Calculated properties

When ScPd$_{2}$InGa$_{2}$ (P-3m1) is calculated with LDA (remark: doubtful: it includes the strain energy of another functional's geometry), the energy of formation is -0.65 eV per atom.
We ran HSE06 on WRhAl (P3$_{1}$12) and found that its energy of formation is -0.31 eV per atom.
We ran WC on B$_{2}$SiGe$_{3}$P$_{2}$ (C2) and found that its energy of formation is -0.04 eV per atom.
When Ta$_{4}$WC$_{2}$N$_{3}$ (P3m1) is calculated with SevenNet-0 (machine-learned potential), the energy of formation is -0.53 eV per atom.